We ran RPBE on r2SCAN+rVV10 geometries on a metal-ferroelectric-metal stack of (001)-oriented P4mm PbTiO3 and Pt(001) electrodes at zero bias (17 cation planes thick, ending in TiO2, fcc Pt strained to fit the film, abrupt single-domain model, with Sn in place of all the outermost cations at its top interface) (remark: not checked against measurements) and found that its energy of the up-polarized state relative to the down-polarized state is -2.62 J m⁻².
When a shorted capacitor of polar (Pca21) Hf0.5Zr0.5O2 (111) between Ru(0001) electrodes (6 cation planes thick, ordered alloy, hcp Ru strained to fit the film, abrupt single-domain model, polarization counted from cubic fluorite, with 1 O added for each outermost cation at its top interface) is calculated with PBEsol with a finer k-mesh on r2SCAN+rVV10 geometries (remark: not checked against measurements), the energy of the up-polarized state relative to the down-polarized state is -0.48 J m⁻².
We ran r2SCAN+rVV10 on a polar Pca2_1 Hf0.5Zr0.5O2(001) slab between the Ti faces of two TiN(111) electrodes shorted together (8 cation planes thick, ordered alloy, rock-salt TiN strained to fit the film, abrupt single-domain model, polarization counted from cubic fluorite, with 1 O added for each outermost cation at its top interface) (remark: not checked against measurements) and found that its energy of the up-polarized state relative to the down-polarized state is -0.15 J m⁻² and its first-order estimate of the voltage applied to the top electrode for equal stability of both polarities is 0.17 V.